DFT results

compound & system & theory & remark & base-10 logarithm of the unimolecular rate constant from the adsorbed state in s⁻¹ at 250 °C \\
\hline
W (110), bare & reaction HfCp(NMe2)3 → Hf(C5H5)(NMe2)2* + NMe2* (HfCp(NMe2)3 = (cyclopentadienyl)tris(dimethylamido)hafnium) at a full inhibitor layer of butyl(dimethylamino)dimethylsilane (bound by SiMe2(nBu)(NMe2) → SiC8H20N* + ½ H2; 2.0 per nm²), lateral cell area 1.48 nm², under 10 Pa of gas & transition-state theory on optB88-vdW//r2SCAN+rVV10 & not checked against measurements; from a constrained structure, not a true saddle; with estimated vibrations & -36.1 \\